DFT results

According to r2SCAN+U and HSE06, Nb4VO12 [P1] has a highest polar longitudinal frequency of 976 cm-1.

According to r2SCAN and r2SCAN+rVV10, triclinic MgSb₂F₁₂ (magnesium hexafluoroantimonate) [P1̄] has a highest polar longitudinal frequency of 729 cm-1.

According to r2SCAN and r2SCAN+rVV10, rhombohedral PtSe₂ (platinum diselenide) [R3̄m] has a highest polar longitudinal frequency of 230 cm-1.

According to r2SCAN+U and HSE06, monoclinic Fe₂(SeO₄)₃ (iron(III) selenate) [P2₁/c] has a highest polar longitudinal frequency of 991 cm-1.